Calculated properties

Compound  Symmetry  Method  Result
RbGdP2S6  P-1  r2SCAN+rVV10  Rb 4p orbital occupancy per atom 6.0; centre of gravity of the occupied Rb 4p states with respect to the top of the valence band -9.70 eV; Gd 5d orbital occupancy per atom 1.7; Gd 4f orbital occupancy per atom 7.1; centre of gravity of the occupied Gd 4f states with respect to the top of the valence band -4.57 eV; P 3p orbital occupancy per atom 2.9
monoclinic RbCuCrTe2S  P21/m  r2SCAN+rVV10  spin polarisation of the current 8 %